{"formula": "the aqueous cleavage of the Si-N bond of Si(NH2)(OH)2-NHSiH3 (a cluster model of silicon nitride) by HO2⁻ (keeping its O-O bond)", "case": "3 further explicit waters, etchant at 1 mol/L, associative path", "xc": "LC-ωPBE-D3(BJ)/SMD//B3LYP-D4", "remark": "this method missed its lab check; a deeper minimum may come first, from which it would be higher; ωB97M-V's Si-N barriers are far below those from measured etch rates", "Gibbs energy barrier at 25 °C (largest rise from the reactants or any minimum reached first) [kJ/mol]": 38.6, "log10 of the Eyring rate per bond in s⁻¹ (25 °C, 1 mol/L of etchant)": 6.0}
{"formula": "reaction Ti(N(CH3)2)4(g) + SiH3CH3(g) → TiSi(s) + 4 CH3NCH2(g) + 3 H2(g) + CH4(g)", "xc": "ωB97M(2) with measured sublimation enthalpies and rev-vdW-DF2's formation energy of the solid", "remark": "the same calculation in ωB97M-V missed its lab check", "reaction enthalpy at 298 K [eV]": 3.85}
{"formula": "Ru", "sg": "P6_3/mmc, hexagonal", "case": "N_i-O_i defect pair, 2.23 Å pair in a 96-site cell, first shells of 4 Ru for N and 4 Ru for O, 1 host atom common to both", "xc": "r2SCAN meta-GGA", "remark": "not checked against measurements", "binding energy (positive if they attract) [eV]": -1.083}
{"formula": "non-crystalline Ga-Zn oxide of metal composition Ga:Zn = 1:2", "case": "O atom (bonded to 1 Ga and 2 Zn; 2.47 Å from the defect) at interstitial H (charge -1; as H on metal; nearest metals Zn at 1.6 Å, Zn at 1.7 Å, Zn at 2.0 Å, Zn at 2.7 Å and Zn at 3.4 Å)", "xc": "r2SCAN meta-GGA", "remark": "not checked against measurements; a learned potential made the glass; usually not the lowest form at this charge; without the cell's charged background, about 0.2 eV higher per unit of positive charge; with the core hole its sign may differ", "initial-state O 1s binding-energy shift (relative to its element's mean in the defect-free film) [eV]": -0.70, "initial-state O 1s binding-energy shift (relative to the same atom without the defect) [eV]": -0.30}
{"formula": "unsupported (0001) film of hexagonal (P-3m1) La2O3, 4 cation layers thick", "case": "Miller indices referred to a 3.9 × 3.9 × 6.1 Å cell, 2×2 surface cell, 1 H2O adsorbed per 53 Å² cell on each surface", "xc": "r2SCAN+rVV10", "remark": "not checked against measurements; it may have no barrier to the lower form; only metastable", "effective coordination number in cation layer 1 (counted from the surface, mean of both faces)": 5.2, "effective coordination number in cation layer 2 (counted from the surface, mean of both faces)": 5.7}
{"formula": "MgO", "sg": "Fm-3m", "case": "F on O's site next to Ti on Mg's site, charge 0, spin 3/2, about Cs symmetry, nucleus: O with 6 Mg at 2.10 to 2.13 Å, 3.58 Å from the atom with the most spin, mean of 2 alike", "xc": "DD-PBE0 on HSE06 geometries", "isotropic ¹⁷O hyperfine coupling a [MHz]": -3.75, "axial ¹⁷O hyperfine coupling b (A∥ = a + 2b) [MHz]": -0.47, "quadrupole coupling eQVzz/h of ¹⁷O [MHz]": 0.40, "net spin on the atom (in its Voronoi cell) [electrons]": 0.009}
{"formula": "stibnite Sb2S3", "sg": "Pnma, orthorhombic", "case": "Cl(S) defect, substitutional on Wyckoff site 4c, surrounded by 3 antimony atoms at a mean 2.75 Å, atoms taken from and returned to the pure elements", "xc": "rev-vdW-DF2 with HSE06 band edges", "remark": "not checked against measurements", "formation energy with Fermi level in mid gap [eV]": -0.87, "most stable charge with Fermi level in mid gap [e]": 1}
{"formula": "thermal ALD of Rh on Rh(211) from Rh(EtCp)(cod), then HCOOH", "case": "doses: 10 Pa for 2 s then 100 Pa for 10 s, with 5 s purges, cod: 1,5-cyclooctadiene", "xc": "a mean-field microkinetic model on optB88-vdW//rev-vdW-DF2 (worse than guessing on published processes)", "remark": "this model missed its lab check; every site acts as a step edge in the model; the precursor already loosens a ligand as it lands; the model has no sink for the precursor's carbon, so any that stays limits growth; self-limited growth, with solid C favoured", "net Rh growth per cycle (300 °C) [atoms/nm²]": 0.46}